| Compound | Symmetry | System | Method | Remark | Result |
|---|---|---|---|---|---|
| marcasite-type RuN2 | - | - | RPA@r2SCAN | - | formation energy from the elements 0.5 eV/atom |
| InAlP2 | P3m1 | - | GFN1-xTB (tight binding) | - | atomic volume 24 Å³ per atom |
| CoB | P63/mmc | on the lattice of PtB | r²SCAN | - | net magnetization 0.9 μB/atom |
| MgSc2HfO6 | R3 | - | MACE-MPA-0 (machine-learned potential) | without LO-TO splitting | top zone-centre optical mode 650 cm⁻¹ |
| SrTaO2 | C2/m | - | r²SCAN | - | atomic volume 13 Å³ per atom |
| Cr3Si-type Mo3Al | - | - | r²SCAN | - | compression modulus 237 GPa |
| AlB2N3 | Cm | at 2.5 GPa | rev-vdW-DF2 | - | lowest zone-centre optic mode frequency (negative when imaginary) 150.0 cm⁻¹; isotropic average of the lattice thermal conductivity tensor at 300 K 165.0 W m⁻¹ K⁻¹; isotropic average of the lattice thermal conductivity tensor at 300 K in the absence of isotopic disorder 172.3 W m⁻¹ K⁻¹ |
| Ag7Si | Fm-3m | - | r²SCAN | - | mass density 9.600 g/cm3; mean nearest-neighbour distance 2.882 Å; lattice parameter along the a axis 8.153 Å; ⟨d⟩ from the Ag site to its 12 NNs 2.882 Å |
| VTlF3 | Pm-3m | - | rSCAN | - | net magnetization 0.0 μB/atom |
| Hf3TaN4 | Pmm2 | uniaxially strained by +2.25% along [100], zero transverse strain | GGA-PBEsol | - | bulk resistivity at room temperature 20 μΩ cm |
| CuAl | Pm-3m | biaxially strained by +0.8% in the (001) plane | LDA | - | density of states within about 0.2 eV of the Fermi energy 0.297 states/eV per atom; mean carrier speed at the Fermi energy 8.899 10⁵ m/s |
| CaCuPtSi2 | I-4m2 | biaxially strained by +2.4% in the (001) plane | PET-OMAD-S (machine-learned potential) | - | E_strained − E_unstrained 7.983 meV per atom; mean biaxial stress (tension positive) 3.239 GPa |
| Ba2Sr7CaMg2 | I4mm | - | r²SCAN | - | formation energy from the elements 0.0 eV/atom |
| MgHf2Ir3 | P4/mmm | - | GGA-PBEsol | - | density of states within about 0.2 eV of the Fermi energy 0.472 states/eV per atom; direction-averaged Drude plasma frequency 4.917 eV; unscreened plasma energy in the basal plane 3.641 eV; Drude plasma frequency for light polarized along c 6.784 eV; direction-averaged ρλ 12.07 10⁻¹⁶ Ω m²; ρλ perpendicular to the c-axis 20.25 10⁻¹⁶ Ω m² |
| monoclinic MnV2O6 | - | - | GGA-PBEsol | without LO-TO splitting | top zone-centre optical mode 783 cm⁻¹ |
| Ba5Mg | P-62m | - | GGA-PBEsol | - | density of states within about 0.2 eV of the Fermi energy 1.338 states/eV per atom; Voigt–Reuss–Hill shear modulus 4.70 GPa; E_Hill 12.10 GPa; second-order elastic constant C11 16.86 GPa; second-order elastic constant C12 10.31 GPa; second-order elastic constant C13 2.46 GPa |
| Al2B4As3Sb3 | P3m1 | - | CAM-B3LYP+SOC | - | atomic volume 19 Å³ per atom |
| MgCN2 | R-3m | - | PET-OMAD-S (machine-learned potential) | - | atomic volume 11 Å³ per atom |
| 1T-HfS2 | - | - | rev-vdW-DF2 | - | atomic volume 22 Å³ per atom |
| CaLa2Cd3 | P4/mmm | cell parameters taken from CaLa2Zn3 | SevenNet-0 (machine-learned potential) | without LO-TO splitting | top zone-centre optical mode 160 cm⁻¹ |
| FeB-type TiSi | - | - | HSE | without LO-TO splitting | top zone-centre optical mode 473 cm⁻¹ |
| NbZrS3Te | P3m1 | - | HSE06+D3(BJ) | - | atomic volume 21 Å³ per atom |
| Ga7P2As5 | R3m | - | GGA-PBEsol | - | formation energy from the elements -0.3 eV/atom |
| K3H3Br2ClI3 | P1 | - | GGA-PBEsol | - | formation energy from the elements -1.0 eV/atom |